Calculated properties

Crystal & Case & Theory & Remark & a_iso(¹¹⁹Sn) [MHz] & ¹¹⁹Sn dipolar hyperfine coupling T (A∥ = a_iso + 2T) [MHz] \\
\hline
rutile tin(IV) oxide & zinc-tantalum pair (Zn_Sn–Ta_Sn), charge 0, spin 1/2, about Cs symmetry, nucleus: Sn with 6 O at 2.03 to 2.09 Å, 4.82 Å from the atom with the most spin, mean of 2 alike & PBEsol on HSE06 geometries & the isotropic part lacks core polarization & 32.7 & -0.34 \\